Simulation summary

compound  symmetry  theory  computed Eg (direct) [eV]
ordered Rb0.5Li0.5FeSi2O6  C2, #5  r²SCAN+U  2.87